| Crystal | Space group | Case | Theory | Remark | Result |
|---|---|---|---|---|---|
| TaW3N4 | #25 | Sb_W center (site 2 of 3), 1 out of 12 | SCAN+rVV10 | - | near-Fermi-level density of states (DOS, window half-width ≈ 0.4 eV) 0.321 states/eV per atom |
| HfTe3Se | #40 | - | r²SCAN | - | near-Fermi-level density of states (DOS, window half-width ≈ 0.4 eV) 0.171 states/eV per atom; Hill-averaged shear modulus GH 24.76 GPa; VRH Young's modulus 59.06 GPa; excess enthalpy over a mechanical mixture of P4/mcc HfTe4 and P4/mcc HfSe4 2.533 meV/atom; Poisson's ratio (Hill) 0.193; longitudinal wave speed cL in a polycrystal 3.057 km s⁻¹ |
| SrPt2In2 | P21/m | La substituting for Sr, 25% La | HSE | - | near-Fermi-level density of states (DOS, window half-width ≈ 0.4 eV) 0.393 states/eV per atom |
| MnAl | #221 | Pt_Mn center, with 12.5% platinum | LDA (VWN) | - | near-Fermi-level density of states (DOS, window half-width ≈ 0.4 eV) 1.092 states/eV per atom; spin polarisation of the electronic states near the Fermi level -53.58 %; net spin magnetic moment per cell 13.05 Bohr magnetons; highest spin magnetic moment among all atomic sites 2.298 Bohr magnetons |
| TaNb7Ru | #44 | - | r²SCAN | - | near-Fermi-level density of states (DOS, window half-width ≈ 0.4 eV) 0.971 states/eV per atom; excess enthalpy over a mechanical mixture of I4/mmm Ta8Ru and I4/mmm Nb8Ru 6.292 meV/atom |
| Nb6PtAg | Pm-3 | Cu substituting for Pt, 1 in 4 | AM05 | - | near-Fermi-level density of states (DOS, window half-width ≈ 0.4 eV) 1.063 states/eV per atom |
| Pd5Cu7 | #12 | - | r²SCAN | - | near-Fermi-level density of states (DOS, window half-width ≈ 0.4 eV) 0.448 states/eV per atom |
| YFe2GeP | #107 | neutral V_Y center, cell size N_atoms = 25 | vdW-DF-cx | doubtful: the average over energy may be far from the value at the Fermi level itself, and can even change the other way | near-Fermi-level density of states (DOS, window half-width ≈ 0.4 eV) 0.766 states/eV per atom |
| La2Pd3TiGe4 | C222 | Cd substituting for Pd (5-fold site), 1 in 9 | HSE | - | near-Fermi-level density of states (DOS, window half-width ≈ 0.4 eV) 0.311 states/eV per atom |
| C14 Laves phase ScTc2 | P63/mmc | Zr substituting for Sc, 1 in 12 | LDA | - | near-Fermi-level density of states (DOS, window half-width ≈ 0.4 eV) 0.938 states/eV per atom |
| B2 VRu | #221 | Ti_V center, 1 out of 16 | r²SCAN | - | near-Fermi-level density of states (DOS, window half-width ≈ 0.4 eV) 1.512 states/eV per atom |
| Zr2Pt2SSe7 | #156 | - | LDA | - | near-Fermi-level density of states (DOS, window half-width ≈ 0.4 eV) 0.196 states/eV per atom |
| ZrTiSnSe6 | #156 | In_Sn center, 1 out of 4 | rev-vdW-DF2 | - | near-Fermi-level density of states (DOS, window half-width ≈ 0.4 eV) 0.334 states/eV per atom |
| Fe2Co5Ni3 | #156 | Pt_Co center (site 5 of 5), with 20% platinum | GGA-PBEsol | - | near-Fermi-level density of states (DOS, window half-width ≈ 0.4 eV) 1.380 states/eV per atom; spin polarisation of the electronic states near the Fermi level -42.66 %; net spin magnetic moment per cell 13.49 Bohr magnetons; highest spin magnetic moment among all atomic sites 2.448 Bohr magnetons |
| Ba2PtAs2 | C2/m | P substituting for As (3-fold site), 1 in 12 | HSE | - | near-Fermi-level density of states (DOS, window half-width ≈ 0.4 eV) 0.308 states/eV per atom |
| CaAuAs | #157 | Si_As center (next to 3 Au and 6 Ca), 1 out of 9 | GGA-PBEsol | - | near-Fermi-level density of states (DOS, window half-width ≈ 0.4 eV) 0.212 states/eV per atom |
| KTiS2 | #160 | - | GGA-PBEsol | - | near-Fermi-level density of states (DOS, window half-width ≈ 0.4 eV) 0.589 states/eV per atom |
| AgCu2 | I4/mmm | neutral Ag vacancy, 27-atom cell | r²SCAN+D4 | - | near-Fermi-level density of states (DOS, window half-width ≈ 0.4 eV) 0.283 states/eV per atom |
| TiMoCoAl | #216 | Nb_Ti center, with 12.5% niobium | GGA-PBEsol | - | near-Fermi-level density of states (DOS, window half-width ≈ 0.4 eV) 1.172 states/eV per atom; spin polarisation of the electronic states near the Fermi level 0.81 %; net spin magnetic moment per cell 20.01 Bohr magnetons; highest spin magnetic moment among all atomic sites 1.344 Bohr magnetons |
| Pt2Au19Cu14 | #2 | mid pair | r²SCAN | - | near-Fermi-level density of states (DOS, window half-width ≈ 0.4 eV) 0.293 states/eV per atom; pair binding energy (negative = bound) 0.019 eV |
| Ti2Nb5Mo | #139 | - | HSE | - | near-Fermi-level density of states (DOS, window half-width ≈ 0.4 eV) 1.117 states/eV per atom |
| Nb2CuSn | P4/mmm | neutral Cu vacancy, 32-atom cell | r²SCAN+SOC | - | near-Fermi-level density of states (DOS, window half-width ≈ 0.4 eV) 0.503 states/eV per atom |
| Mg6Sc6ZrTi2 | #69 | - | GGA-PBEsol | - | near-Fermi-level density of states (DOS, window half-width ≈ 0.4 eV) 0.924 states/eV per atom; excess enthalpy over a mechanical mixture of I4/mmm Mg2Sc2Zr and I4/mmm Mg2Sc2Ti 3.644 meV/atom |
| CoCuIn2 | P6/mmm | neutral Cu-on-In antisite (next to 6 Co), 36-atom cell | GGA-PBEsol | - | near-Fermi-level density of states (DOS, window half-width ≈ 0.4 eV) 0.684 states/eV per atom; spin polarisation of the electronic states near the Fermi level -46.34 %; highest spin magnetic moment among all atomic sites 1.367 Bohr magnetons |